Relaxed structures from a DFT study of these cases:
- N on O's site with added F near the interface of amorphous SiO2 on amorphous InGaZnO4 (model 2)
- N on O's site near the interface of amorphous SiO2 on amorphous InGaZnO4 (model 2)

They can include metastable forms and reference structures, such as a clean host or a free molecule. Learned potentials proposed many of the starting structures, and made any amorphous part.

A periodic cell (Ga20In20NO149Si35Zn20, charge +4, net moment 1 μB), relaxed in r2SCAN:
245
Lattice="11 0 0 0 11 0 0 0 26.7144" pbc="T T T"
Zn 8.992 1.121 0.141
O 7.035 1.421 0.138
In 8.241 5.736 0.081
O 1.326 6.883 0.121
In 10.931 9.118 0.082
Zn 10.742 3.42 0.559
O 7.188 3.924 0.607
O 6.578 6.958 0.733
Zn 2.862 7.727 1.038
O 6.706 9.539 0.979
O 9.657 10.549 1.04
Ga 2.543 10.566 1.057
Zn 6.005 0.365 1.355
O 9.857 7.819 1.378
Zn 0.01 6.262 1.634
Zn 2.481 2.49 1.788
O 3.793 6.306 1.789
O 1.549 9.094 1.784
O 9.61 2.412 1.867
O 4.215 10.92 1.859
O 1.032 4.111 1.993
O 1.553 0.846 2.117
O 9.102 5.342 2.076
In 8.432 9.15 2.216
Zn 10.329 0.625 2.545
In 7.87 3.37 2.619
In 5.611 6.673 2.611
O 3.628 3.321 3.036
O 6.558 1.74 3.051
In 2.753 5.204 3.214
O 1.047 6.681 3.41
O 7.319 7.693 3.388
Ga 1.545 8.489 3.548
Ga 4.376 10.152 3.543
In 10.988 3.299 3.623
O 6.745 5.052 3.624
Ga 8.383 6.148 3.58
O 8.767 10.666 3.616
O 3.396 8.619 3.887
Zn 1.666 0.47 4.117
Zn 4.822 2.31 4.132
O 6.113 10.059 4.107
O 3.528 0.539 4.433
Ga 7.179 0.589 4.429
O 0.019 1.381 4.353
O 9.162 3.769 4.404
O 4.402 6.229 4.492
O 0.724 9.665 4.693
O 1.568 4.412 4.947
O 9.306 6.676 5.062
Zn 9.839 10.78 5.307
Ga 5.812 5.184 5.354
Zn 6.665 8.615 5.42
In 0.325 6.16 5.481
O 5.791 1.457 5.701
Ga 3.72 7.603 5.666
O 8.356 1.008 5.824
O 4.647 3.808 5.846
O 1.809 7.563 6.043
Ga 2.826 3.68 6.161
O 6.643 6.711 6.16
O 4.751 9.021 6.347
In 4.18 0.308 6.412
In 9.027 2.902 6.395
O 8.172 9.374 6.439
O 7.336 4.285 6.465
Ga 8.394 5.886 6.585
Ga 1.036 9.273 6.621
O 2.604 1.908 6.7
O 10.136 5.149 6.93
O 10.905 10.771 6.969
Zn 6.051 2.829 7.249
O 4.064 6.529 7.245
O 2.488 10.262 7.271
Ga 0.966 1.195 7.444
Zn 7.479 0.08 7.472
O 10.776 2.645 7.505
O 2.378 4.37 7.822
O 10.818 8.159 7.834
Ga 8.987 8.557 7.847
Zn 5.822 6.643 8.055
O 7.746 2.049 8.171
Zn 0.337 4.372 8.228
O 5.554 10.96 8.151
O 8.286 6.819 8.275
Ga 2.806 6.123 8.511
In 3.988 9.339 8.465
Zn 3.038 2.7 8.921
O 5.017 2.757 9.005
O 8.274 9.71 9.129
O 1.564 1.481 9.189
O 2.494 7.92 9.164
O 6.296 5.17 9.334
O 1.127 5.714 9.541
Ga 0.66 7.848 9.51
O 5.38 8.088 9.501
Ga 8.313 2.477 9.834
Ga 7.982 5.726 9.79
In 5.336 0.913 10.037
O 3.796 5.851 10.146
O 3.635 10.681 10.126
O 8.93 4.2 10.243
Zn 9.716 10.462 10.227
O 9.717 1.39 10.331
O 0.399 9.549 10.289
Ga 4.952 4.321 10.374
Ga 0.458 1.884 10.543
In 7.022 8.829 10.671
O 3.3 3.432 10.77
Ga 4.226 7.469 10.915
Ga 2.039 4.779 11.013
O 10.552 7.263 11.06
O 7.04 2.043 11.159
O 7.912 6.922 11.171
In 2.054 10.232 11.341
O 0.666 3.494 11.455
O 5.933 10.514 11.563
N 10.764 6.156 11.831
O 8.598 9.792 11.83
O 1.008 0.899 12.008
Zn 9.918 4.314 11.956
O 3.077 8.437 12.015
O 5.515 4.724 12.241
O 5.596 7.863 12.225
O 2.513 5.636 12.556
In 7.46 0.431 12.7
Zn 6.786 3.354 12.72
In 9.833 8.492 12.788
In 6.942 6.338 12.939
O 10.859 6.55 13.097
In 4.656 9.546 13.178
Zn 1.805 7.301 13.268
O 0.771 9.097 13.327
In 1.075 2.333 13.442
O 8.275 4.627 13.418
O 2.852 10.634 13.611
O 9.168 0.813 13.744
O 6.287 1.938 13.833
O 10.453 3.502 13.842
In 3.847 5.131 14.014
O 8.399 7.535 14.018
O 2.731 3.154 14.387
Si 1.539 10.084 14.391
O 6 10.537 14.389
O 5.604 6.277 14.576
Si 9.24 4.122 14.718
O 0.481 0.284 14.806
Si 9.814 0.144 15.032
O 2.563 6.705 15.016
Si 5.844 1.008 15.089
O 9.339 9.567 15.14
O 8.309 3.095 15.518
Si 8.452 8.22 15.504
O 4.362 1.413 15.611
O 4.386 8.387 15.621
O 1.897 9.216 15.698
Si 3.405 2.685 15.815
O 9.829 5.163 15.806
Si 5.61 7.323 15.848
Si 2.843 7.943 16.04
O 6.901 8.269 15.957
O 4.285 4.095 16.058
O 9.46 0.89 16.404
O 6.843 1.13 16.351
Si 8.229 1.915 16.629
O 9.202 7.452 16.681
O 2.323 2.397 16.943
O 5.362 6.336 17.098
Si 9.553 5.961 17.214
Si 4.936 4.808 17.435
O 2.754 7.629 17.591
O 6.172 3.908 17.881
O 8.367 5.233 18.032
O 8.348 2.554 18.092
O 0.541 0.924 18.219
O 10.779 6.147 18.231
Si 1.813 1.931 18.425
O 3.795 4.787 18.549
Si 7.63 3.91 18.615
O 2.993 1.132 19.214
O 1.344 3.244 19.23
Si 2.76 7.968 19.188
O 9.956 9.829 19.244
O 3.202 9.493 19.436
Si 10.873 0.163 19.498
Si 0.044 6.606 19.783
O 1.307 7.607 19.765
O 3.799 7.006 19.94
Si 3.92 5.409 20.065
O 7.542 3.854 20.215
Si 2.739 10.846 20.202
O 9.954 1.208 20.34
O 1.147 10.757 20.428
O 9.865 7.489 20.463
O 0.277 5.23 20.618
O 5.377 5.159 20.631
Si 9.427 9.042 20.608
Si 1.346 4.006 20.661
O 2.793 4.681 20.943
O 7.837 9.055 20.962
Si 6.56 4.402 21.392
O 3.442 0.036 21.634
Si 9.453 0.637 21.78
O 1.095 2.894 21.809
O 9.976 10.053 21.813
O 7.835 0.544 21.878
O 5.697 9.877 22.171
Si 7.293 10.02 22.174
O 5.902 3.199 22.256
O 7.32 5.475 22.297
Si 4.459 10.668 22.828
O 10.07 1.586 22.929
Si 0.502 2.299 23.178
O 5.05 1.007 23.522
O 9.562 4.958 23.5
O 8.81 7.388 23.452
Si 5.376 2.578 23.634
Si 8.219 5.88 23.563
O 7.846 9.736 23.685
O 1.389 1.218 24.034
O 3.751 9.75 23.976
O 3.971 3.242 24.189
O 0.484 3.492 24.271
O 0.892 6.012 24.415
Si 8.824 8.678 24.422
Si 10.74 4.88 24.565
O 6.505 2.879 24.778
O 7.449 5.66 24.943
O 3.164 7.298 24.94
O 10.271 9.183 24.88
Si 3.95 8.711 25.189
O 5.537 8.453 25.411
Si 2.06 6.25 25.498
Si 1.156 1.239 25.64
Si 3.475 3.396 25.711
O 2.791 4.842 25.931
O 8.1 8.259 25.859
O 10.187 4.903 26.136
O 10.719 1.799 26.159
O 2.357 2.277 26.292
O 1.41 10.777 26.285
Si 6.376 2.863 26.387
Si 6.643 8.348 26.564
O 4.755 3.044 26.695
O 3.45 9.212 26.653

A periodic cell (Ga20In20NO149Si35Zn20, charge +5), relaxed in HSE06:
245
Lattice="11 0 0 0 11 0 0 0 26.7144" pbc="T T T"
Zn 8.94 1.224 0.137
O 1.301 6.838 0.112
In 10.843 9.216 0.058
O 6.935 1.373 0.153
Zn 10.797 3.446 0.569
O 7.184 3.854 0.607
O 6.582 6.83 0.675
Zn 5.778 0.073 0.847
Zn 2.843 7.751 0.94
O 6.673 9.391 0.868
Ga 2.503 10.576 1.018
O 9.578 10.635 1.002
O 9.89 7.986 1.468
Zn 10.973 6.387 1.612
O 1.563 9.104 1.734
Zn 2.525 2.5 1.829
O 3.787 6.383 1.785
O 4.175 10.948 1.804
O 9.602 2.479 1.853
O 1.073 4.093 2.015
O 9.097 5.429 2.021
O 1.552 0.865 2.091
In 8.385 9.259 2.186
Zn 10.318 0.706 2.505
In 5.612 6.707 2.566
In 7.923 3.472 2.662
O 3.628 3.383 3.079
In 2.757 5.253 3.177
O 6.611 2.009 3.267
O 7.281 7.793 3.316
O 1.072 6.74 3.383
Ga 8.382 6.292 3.499
Ga 1.58 8.546 3.501
Ga 4.399 10.256 3.519
O 6.779 5.162 3.618
O 8.775 10.748 3.59
In 0.039 3.356 3.652
O 3.415 8.722 3.877
Zn 1.682 0.5 4.072
O 6.129 10.172 4.084
Zn 4.883 2.432 4.182
O 0.052 1.44 4.337
O 3.546 0.629 4.418
Ga 7.211 0.681 4.393
O 9.235 3.838 4.427
O 4.412 6.303 4.464
O 0.754 9.717 4.653
O 1.595 4.508 4.96
O 9.314 6.744 4.992
Ga 5.822 5.278 5.327
Zn 9.874 10.883 5.266
In 0.342 6.265 5.415
Zn 6.655 8.704 5.402
Ga 3.732 7.68 5.629
O 8.365 1.06 5.815
O 5.778 1.505 5.825
O 4.665 3.914 5.885
O 1.824 7.646 6.032
O 6.676 6.775 6.127
Ga 2.84 3.814 6.19
O 4.772 9.077 6.328
In 4.159 0.384 6.4
In 8.993 2.946 6.37
O 7.379 4.352 6.473
Ga 8.428 5.952 6.525
O 8.143 9.434 6.464
Ga 1.08 9.375 6.569
O 2.606 2.049 6.764
O 10.2 5.359 6.916
O 10.963 10.878 6.916
O 4.099 6.579 7.205
Zn 6.049 2.908 7.287
O 2.537 10.323 7.254
Zn 7.419 0.148 7.408
Ga 0.924 1.345 7.416
O 10.73 2.775 7.499
O 10.822 8.304 7.839
Ga 8.969 8.591 7.84
O 2.329 4.508 7.866
Zn 5.862 6.704 8.008
O 7.734 2.081 8.185
Zn 0.315 4.518 8.197
O 5.546 10.982 8.19
O 8.281 6.84 8.261
In 4.034 9.402 8.438
Ga 2.863 6.219 8.485
Zn 3.026 2.717 8.903
O 5.009 2.777 9.071
O 2.531 8 9.082
O 1.519 1.526 9.174
O 8.301 9.692 9.167
O 6.247 5.208 9.309
Ga 0.721 7.87 9.417
O 5.394 8.128 9.49
O 1.029 5.919 9.636
Ga 8.312 2.456 9.844
Ga 7.945 5.717 9.755
In 5.339 0.918 10.05
O 3.609 10.714 10.139
O 3.753 5.911 10.162
Zn 9.731 10.447 10.235
O 9.739 1.381 10.329
O 8.882 4.196 10.272
Ga 4.922 4.354 10.365
Ga 0.459 1.947 10.547
O 0.32 9.306 10.543
O 3.238 3.512 10.731
In 7.048 8.819 10.662
Ga 4.281 7.51 10.9
Ga 2.032 4.872 11.004
O 7.893 6.899 11.14
O 7.059 2.021 11.19
In 2.048 10.247 11.345
O 0.639 3.568 11.451
O 5.941 10.513 11.551
O 10.526 7.028 11.77
O 8.576 9.807 11.827
O 1.022 0.934 11.996
Zn 9.821 4.202 11.993
O 3.115 8.474 11.985
O 5.495 4.731 12.222
O 5.621 7.87 12.22
N 10.551 6.035 12.543
O 2.451 5.667 12.596
In 7.453 0.431 12.714
Zn 6.707 3.339 12.746
In 6.965 6.339 12.934
In 9.861 8.75 12.934
In 4.678 9.582 13.112
Zn 1.926 7.387 13.287
In 1.087 2.361 13.44
O 0.825 9.046 13.443
O 8.21 4.57 13.509
O 2.854 10.627 13.598
O 10.936 6.22 13.671
O 9.188 0.599 13.778
O 10.342 3.323 13.827
O 6.308 1.888 13.857
In 3.828 5.162 14.043
O 8.505 7.504 13.982
O 2.72 3.175 14.388
O 5.976 10.502 14.382
Si 1.599 10.086 14.466
O 5.609 6.283 14.552
Si 9.187 3.983 14.763
O 0.502 0.246 14.864
O 2.638 6.753 15.028
Si 9.848 0.054 15.11
Si 5.821 0.958 15.102
O 9.46 9.442 15.203
O 8.263 2.942 15.538
Si 8.531 8.099 15.514
O 4.34 1.406 15.573
O 4.468 8.372 15.73
Si 3.4 2.682 15.812
O 2.015 9.252 15.765
O 9.837 4.947 15.879
Si 5.666 7.283 15.865
O 6.982 8.197 15.928
O 4.291 4.079 16.052
Si 2.924 7.95 16.102
O 6.789 1.023 16.386
O 9.411 0.767 16.46
Si 8.178 1.792 16.675
O 9.242 7.275 16.659
O 2.317 2.375 16.927
O 5.454 6.263 17.087
Si 9.577 5.804 17.253
Si 4.961 4.764 17.441
O 2.775 7.574 17.627
O 6.165 3.826 17.888
O 8.309 2.441 18.123
O 8.378 5.117 18.076
O 0.546 0.886 18.198
O 10.797 6.04 18.256
Si 1.814 1.892 18.409
O 3.804 4.787 18.531
Si 7.612 3.806 18.641
O 2.999 1.085 19.175
O 1.352 3.202 19.217
Si 2.769 7.923 19.222
O 9.978 9.778 19.212
O 3.21 9.448 19.449
Si 10.882 0.117 19.475
Si 0.056 6.545 19.794
O 1.311 7.55 19.768
O 3.803 6.965 19.983
Si 3.926 5.368 20.064
O 7.524 3.742 20.233
Si 2.747 10.815 20.182
O 9.952 1.153 20.308
O 9.871 7.442 20.437
O 1.157 10.726 20.403
O 5.384 5.09 20.6
O 0.295 5.181 20.641
Si 9.437 8.996 20.572
Si 1.359 3.955 20.652
O 2.807 4.62 20.928
O 7.845 9.016 20.908
Si 6.554 4.346 21.386
O 3.449 0.033 21.607
Si 9.458 0.587 21.748
O 1.109 2.832 21.784
O 9.978 10.004 21.777
O 7.846 0.491 21.858
O 5.703 9.86 22.104
Si 7.298 9.969 22.123
O 7.327 5.454 22.229
O 5.9 3.174 22.283
Si 4.474 10.64 22.781
O 10.07 1.541 22.892
Si 0.496 2.256 23.147
O 8.85 7.324 23.402
O 5.052 0.963 23.517
O 9.538 4.885 23.464
Si 8.217 5.835 23.5
Si 5.36 2.537 23.641
O 7.823 9.647 23.637
O 3.778 9.696 23.911
O 1.364 1.184 24.025
O 3.951 3.194 24.182
O 0.481 3.459 24.227
O 0.851 5.982 24.391
Si 8.825 8.612 24.367
Si 10.717 4.833 24.523
O 6.463 2.834 24.808
O 7.416 5.621 24.861
O 3.1 7.29 24.93
O 10.243 9.159 24.853
Si 3.945 8.669 25.131
O 5.517 8.319 25.349
Si 2.011 6.224 25.476
Si 1.123 1.251 25.623
Si 3.439 3.379 25.688
O 8.111 8.145 25.797
O 2.764 4.826 25.892
O 10.158 4.857 26.089
O 10.703 1.827 26.152
O 2.333 2.262 26.271
O 1.358 10.782 26.271
Si 6.311 2.829 26.412
Si 6.647 8.182 26.471
O 3.496 9.254 26.584
O 4.701 3.049 26.704
In 8.205 5.6 26.703

A periodic cell (Ga20In20NO149Si35Zn20, charge +4, net moment 1 μB), relaxed in HSE06:
245
Lattice="11 0 0 0 11 0 0 0 26.7144" pbc="T T T"
In 8.213 5.596 0.022
O 6.949 1.358 0.146
O 1.319 6.818 0.126
In 10.855 9.204 0.079
Zn 8.957 1.207 0.168
Zn 10.794 3.424 0.587
O 7.188 3.841 0.613
O 6.579 6.822 0.687
Zn 5.812 0.084 0.909
O 6.684 9.384 0.895
Zn 2.846 7.729 0.981
Ga 2.51 10.554 1.039
O 9.588 10.61 1.028
O 9.886 7.951 1.452
Zn 10.983 6.365 1.636
O 9.583 2.44 1.839
Zn 2.519 2.484 1.849
O 3.8 6.353 1.801
O 1.562 9.083 1.759
O 4.192 10.901 1.817
O 1.071 4.06 2.022
O 9.107 5.402 2.035
O 1.574 0.844 2.101
In 8.394 9.222 2.215
Zn 10.298 0.68 2.546
In 5.62 6.684 2.595
In 7.919 3.429 2.675
O 3.639 3.362 3.081
In 2.772 5.234 3.207
O 6.609 1.95 3.253
O 7.301 7.745 3.322
O 1.071 6.708 3.395
Ga 8.39 6.239 3.529
Ga 1.581 8.516 3.537
Ga 4.41 10.205 3.534
O 6.781 5.124 3.627
O 8.773 10.711 3.615
In 0.058 3.336 3.683
O 3.422 8.674 3.883
Zn 1.69 0.468 4.098
O 6.141 10.119 4.097
Zn 4.884 2.389 4.188
O 0.051 1.407 4.325
O 3.56 0.58 4.42
Ga 7.196 0.648 4.432
O 9.234 3.807 4.417
O 4.418 6.27 4.491
O 0.755 9.693 4.675
O 1.596 4.467 4.955
O 9.314 6.712 5.02
Ga 5.838 5.239 5.348
Zn 9.862 10.838 5.299
In 0.338 6.223 5.448
Zn 6.642 8.685 5.47
Ga 3.729 7.644 5.666
O 8.371 1.04 5.829
O 5.789 1.452 5.817
O 4.681 3.857 5.853
O 1.812 7.616 6.018
Ga 2.856 3.727 6.164
O 6.662 6.748 6.162
O 4.767 9.053 6.344
In 4.167 0.325 6.413
In 9.003 2.928 6.384
O 7.377 4.329 6.466
O 8.159 9.415 6.487
Ga 8.425 5.934 6.566
Ga 1.059 9.325 6.616
O 2.597 1.953 6.673
O 10.191 5.286 6.926
O 10.959 10.84 6.934
Zn 6.058 2.863 7.291
O 4.058 6.579 7.251
O 2.531 10.268 7.275
Ga 0.949 1.297 7.418
Zn 7.439 0.124 7.459
O 10.761 2.732 7.454
O 2.407 4.409 7.825
O 10.827 8.249 7.859
Ga 8.984 8.586 7.88
Zn 5.821 6.681 8.052
O 7.754 2.073 8.187
Zn 0.361 4.443 8.194
O 5.542 10.96 8.201
O 8.296 6.837 8.277
Ga 2.822 6.162 8.533
In 3.995 9.38 8.501
Zn 3.05 2.741 8.935
O 5.028 2.767 9.056
O 1.542 1.565 9.161
O 2.499 7.956 9.173
O 8.289 9.701 9.187
O 6.279 5.196 9.316
Ga 0.67 7.905 9.519
O 5.38 8.123 9.524
O 1.149 5.746 9.552
Ga 7.963 5.737 9.783
Ga 8.321 2.475 9.852
In 5.343 0.916 10.065
O 3.803 5.888 10.165
O 3.624 10.724 10.164
O 9.741 1.406 10.335
O 8.892 4.209 10.263
O 0.418 9.577 10.343
Zn 9.718 10.473 10.277
Ga 4.953 4.352 10.385
Ga 0.475 1.909 10.555
In 7.032 8.829 10.696
O 3.294 3.479 10.773
Ga 4.241 7.496 10.933
Ga 2.038 4.813 11.021
O 10.54 7.286 11.059
O 7.058 2.012 11.176
O 7.884 6.913 11.177
In 2.066 10.254 11.385
O 0.666 3.522 11.467
O 5.938 10.509 11.583
N 10.748 6.195 11.809
O 8.598 9.781 11.871
O 1.05 0.946 12.022
Zn 9.909 4.342 11.954
O 3.088 8.456 12.029
O 5.539 4.725 12.23
O 5.597 7.87 12.249
O 2.517 5.644 12.578
In 7.458 0.418 12.723
Zn 6.776 3.34 12.724
In 9.83 8.495 12.831
In 6.929 6.331 12.949
O 10.85 6.566 13.069
In 4.657 9.559 13.172
Zn 1.8 7.309 13.283
In 1.082 2.389 13.432
O 8.257 4.618 13.444
O 0.765 9.088 13.367
O 2.843 10.615 13.634
O 9.154 0.772 13.778
O 6.293 1.919 13.842
O 10.437 3.496 13.838
O 8.391 7.518 14.032
In 3.815 5.156 14.059
O 2.723 3.172 14.405
Si 1.534 10.077 14.425
O 5.977 10.53 14.404
O 5.581 6.273 14.585
Si 9.228 4.102 14.724
O 0.468 0.26 14.836
O 2.553 6.713 15.038
Si 9.811 0.11 15.059
Si 5.835 0.999 15.096
O 9.341 9.531 15.162
O 8.322 3.06 15.527
Si 8.445 8.192 15.52
O 4.356 1.421 15.604
O 4.383 8.371 15.666
O 1.905 9.216 15.731
Si 3.4 2.684 15.823
O 9.821 5.135 15.815
Si 5.603 7.308 15.867
O 6.896 8.248 15.969
O 4.272 4.091 16.076
Si 2.841 7.939 16.07
O 9.437 0.844 16.43
O 6.826 1.118 16.36
Si 8.22 1.884 16.636
O 9.186 7.416 16.694
O 2.321 2.374 16.944
O 5.372 6.313 17.11
Si 9.55 5.929 17.221
Si 4.936 4.792 17.449
O 2.744 7.602 17.614
O 6.171 3.889 17.88
O 8.374 5.197 18.047
O 8.336 2.524 18.096
O 0.547 0.893 18.215
O 10.781 6.121 18.227
Si 1.815 1.898 18.42
Si 7.625 3.879 18.614
O 3.8 4.771 18.563
O 2.995 1.095 19.202
O 1.351 3.209 19.225
Si 2.759 7.935 19.208
O 9.972 9.79 19.226
Si 10.877 0.128 19.488
O 3.199 9.458 19.451
Si 0.043 6.569 19.778
O 1.31 7.56 19.782
O 3.8 6.978 19.962
Si 3.911 5.382 20.081
O 7.523 3.811 20.209
Si 2.739 10.819 20.197
O 9.943 1.162 20.321
O 9.866 7.456 20.448
O 1.148 10.735 20.423
O 0.264 5.188 20.605
Si 9.431 9.008 20.582
Si 1.337 3.972 20.653
O 5.355 5.111 20.657
O 2.774 4.657 20.944
O 7.84 9.023 20.92
Si 6.556 4.364 21.39
O 3.444 0.019 21.624
Si 9.45 0.595 21.76
O 1.088 2.854 21.791
O 9.97 10.013 21.791
O 7.838 0.496 21.874
O 5.701 9.851 22.123
Si 7.296 9.971 22.141
O 5.931 3.164 22.276
O 7.33 5.456 22.253
Si 4.472 10.634 22.799
O 10.062 1.549 22.903
Si 0.492 2.259 23.156
O 8.85 7.327 23.418
O 5.059 0.963 23.515
O 9.55 4.89 23.476
Si 8.226 5.834 23.522
Si 5.38 2.535 23.637
O 7.827 9.65 23.651
O 3.782 9.696 23.936
O 1.362 1.178 24.021
O 3.972 3.196 24.175
O 0.485 3.455 24.241
O 0.859 5.975 24.408
Si 8.826 8.613 24.387
Si 10.723 4.829 24.544
O 6.483 2.828 24.804
O 7.435 5.614 24.887
O 3.111 7.275 24.926
O 10.245 9.157 24.872
Si 3.945 8.658 25.151
O 5.519 8.322 25.37
Si 2.026 6.212 25.488
Si 1.135 1.235 25.626
Si 3.454 3.365 25.685
O 8.107 8.147 25.81
O 2.782 4.813 25.891
O 10.163 4.844 26.105
O 10.716 1.81 26.156
O 2.349 2.247 26.257
O 1.373 10.768 26.276
Si 6.327 2.816 26.41
Si 6.648 8.181 26.495
O 3.48 9.221 26.602
O 4.716 3.03 26.696

A periodic cell (Ga20In20NO149Si35Zn20, charge +3), relaxed in HSE06:
245
Lattice="11 0 0 0 11 0 0 0 26.7144" pbc="T T T"
In 8.211 5.606 0.04
O 6.939 1.366 0.139
O 1.313 6.824 0.127
In 10.85 9.207 0.087
Zn 8.95 1.21 0.184
Zn 10.776 3.422 0.604
O 7.171 3.851 0.617
O 6.562 6.826 0.681
Zn 5.814 0.097 0.923
O 6.682 9.393 0.894
Zn 2.835 7.73 1.001
O 9.583 10.608 1.035
Ga 2.499 10.556 1.05
O 9.866 7.944 1.433
Zn 10.976 6.373 1.652
O 9.547 2.428 1.821
O 3.791 6.341 1.793
O 1.549 9.084 1.767
O 4.19 10.887 1.81
Zn 2.498 2.489 1.879
O 1.05 4.053 2.032
O 9.103 5.401 2.037
O 1.572 0.844 2.107
In 8.387 9.218 2.228
Zn 10.286 0.685 2.559
In 5.609 6.676 2.6
In 7.899 3.418 2.682
O 3.628 3.367 3.093
O 6.59 1.931 3.249
In 2.766 5.244 3.222
O 7.296 7.73 3.303
O 1.059 6.715 3.39
Ga 8.376 6.224 3.538
Ga 4.415 10.192 3.529
O 6.768 5.115 3.63
Ga 1.58 8.522 3.558
O 8.768 10.708 3.622
In 0.054 3.355 3.72
O 3.429 8.66 3.861
Zn 1.691 0.489 4.131
O 6.146 10.104 4.091
Zn 4.872 2.379 4.202
O 0.037 1.414 4.311
O 3.572 0.568 4.403
Ga 7.18 0.641 4.446
O 9.207 3.81 4.405
O 4.412 6.264 4.481
O 0.758 9.712 4.679
O 1.577 4.479 4.951
O 9.298 6.729 5.018
Zn 9.844 10.839 5.315
Ga 5.82 5.239 5.37
In 0.319 6.243 5.463
Zn 6.614 8.693 5.511
Ga 3.728 7.642 5.669
O 8.358 1.051 5.828
O 5.774 1.441 5.833
O 4.67 3.837 5.846
O 1.809 7.628 5.977
Ga 2.84 3.685 6.145
O 6.644 6.757 6.17
O 4.749 9.062 6.341
In 4.141 0.315 6.417
In 8.965 2.945 6.389
O 2.52 1.904 6.541
O 7.346 4.34 6.467
O 8.146 9.433 6.489
Ga 8.4 5.95 6.573
Ga 1.048 9.328 6.633
O 10.157 5.258 6.892
O 10.943 10.841 6.937
O 4.059 6.549 7.209
Zn 6.013 2.871 7.333
O 2.519 10.268 7.29
Ga 0.933 1.303 7.411
O 10.734 2.728 7.427
Zn 7.417 0.13 7.475
O 2.426 4.363 7.792
O 10.82 8.236 7.811
Ga 8.983 8.598 7.878
Zn 5.779 6.668 8.11
O 7.709 2.08 8.186
Zn 0.359 4.425 8.155
O 5.516 10.979 8.21
O 8.306 6.847 8.277
Ga 2.825 6.144 8.507
In 3.974 9.397 8.552
O 1.517 1.609 9.148
Zn 2.984 2.834 9.056
O 4.968 2.79 9.136
O 2.486 7.959 9.119
O 8.278 9.704 9.184
O 6.301 5.178 9.324
O 1.153 5.746 9.412
Ga 0.668 7.864 9.491
O 5.391 8.149 9.543
Ga 8.319 2.466 9.846
Ga 7.981 5.728 9.777
O 3.9 5.951 10.044
In 5.338 0.919 10.086
O 8.9 4.192 10.224
O 3.601 10.761 10.186
O 9.731 1.377 10.295
O 0.408 9.568 10.281
Zn 9.713 10.448 10.297
Ga 4.894 4.392 10.422
Ga 0.451 1.902 10.567
In 7.048 8.809 10.707
O 3.153 3.652 10.814
O 10.687 7.174 10.988
Ga 4.259 7.455 10.986
Ga 1.796 4.957 11.131
O 7.076 1.976 11.174
O 7.948 6.895 11.196
In 2.026 10.218 11.377
O 0.59 3.469 11.541
O 5.955 10.497 11.585
N 0.041 6.018 11.755
O 8.636 9.704 11.89
O 1.044 0.916 12.009
Zn 9.865 4.446 11.954
O 3.134 8.508 12.017
O 5.587 4.703 12.231
O 5.632 7.852 12.267
O 2.798 5.815 12.474
In 7.49 0.369 12.722
Zn 6.821 3.311 12.7
In 9.889 8.27 12.677
In 6.967 6.316 12.962
O 0.069 6.511 13.073
In 4.658 9.579 13.157
Zn 1.848 7.312 13.303
O 0.755 9.117 13.308
In 1.075 2.339 13.442
O 8.333 4.589 13.421
O 2.846 10.626 13.66
O 9.159 0.783 13.775
O 6.315 1.904 13.83
O 10.501 3.437 14.003
In 3.857 5.141 14.044
O 8.457 7.49 14.038
O 2.741 3.17 14.389
Si 1.522 10.058 14.399
O 5.984 10.52 14.405
O 5.625 6.246 14.595
O 0.474 0.25 14.843
Si 9.26 4.089 14.755
Si 9.814 0.114 15.056
Si 5.853 0.995 15.086
O 2.583 6.66 15.068
O 9.322 9.562 15.225
O 8.269 3.11 15.55
Si 8.473 8.201 15.509
O 4.377 1.425 15.601
O 4.391 8.355 15.662
O 1.887 9.162 15.692
Si 3.414 2.685 15.806
O 9.799 5.157 15.842
Si 5.622 7.302 15.855
O 6.911 8.244 15.933
O 4.29 4.087 16.076
Si 2.849 7.914 16.06
O 9.464 0.903 16.409
O 6.841 1.109 16.356
Si 8.221 1.904 16.628
O 9.173 7.436 16.725
O 2.342 2.376 16.939
O 5.386 6.318 17.112
Si 9.538 5.949 17.238
Si 4.945 4.798 17.442
O 2.751 7.62 17.617
O 6.171 3.896 17.9
O 8.333 2.526 18.102
O 8.378 5.21 18.086
O 0.561 0.895 18.214
O 10.779 6.134 18.239
Si 1.829 1.904 18.41
Si 7.628 3.881 18.624
O 3.804 4.784 18.556
O 3.003 1.102 19.206
O 1.359 3.212 19.222
Si 2.765 7.942 19.207
O 9.983 9.795 19.23
Si 10.886 0.136 19.484
O 3.205 9.465 19.463
Si 0.051 6.577 19.784
O 1.319 7.567 19.79
O 3.806 6.985 19.965
Si 3.917 5.388 20.073
O 7.524 3.801 20.222
Si 2.743 10.828 20.2
O 9.947 1.168 20.314
O 1.153 10.746 20.427
O 9.878 7.465 20.465
Si 1.346 3.975 20.648
O 0.275 5.193 20.61
Si 9.44 9.016 20.585
O 5.36 5.117 20.656
O 2.784 4.659 20.939
O 7.846 9.031 20.921
Si 6.553 4.36 21.393
O 3.448 0.029 21.629
Si 9.452 0.605 21.754
O 1.097 2.857 21.789
O 9.974 10.025 21.793
O 7.84 0.504 21.869
O 5.705 9.86 22.126
Si 7.301 9.979 22.14
O 5.915 3.163 22.276
O 7.321 5.448 22.267
Si 4.473 10.637 22.804
O 10.061 1.565 22.894
Si 0.494 2.266 23.154
O 8.836 7.329 23.419
O 5.057 0.965 23.525
O 9.549 4.894 23.477
Si 8.223 5.833 23.531
Si 5.369 2.54 23.641
O 7.833 9.659 23.649
O 3.777 9.696 23.935
O 1.353 1.178 24.02
O 3.96 3.198 24.176
O 0.487 3.462 24.236
O 0.851 5.979 24.412
Si 8.821 8.614 24.391
Si 10.719 4.83 24.549
O 6.474 2.841 24.803
O 7.44 5.612 24.899
O 3.106 7.274 24.917
O 10.242 9.151 24.875
Si 3.934 8.658 25.154
O 5.51 8.332 25.372
Si 2.019 6.218 25.492
Si 1.126 1.238 25.628
Si 3.442 3.367 25.688
O 8.093 8.154 25.806
O 2.774 4.817 25.89
O 10.156 4.839 26.107
O 10.707 1.815 26.152
O 2.34 2.249 26.252
O 1.366 10.771 26.278
Si 6.319 2.826 26.411
Si 6.638 8.189 26.499
O 3.457 9.214 26.6
O 4.707 3.034 26.694
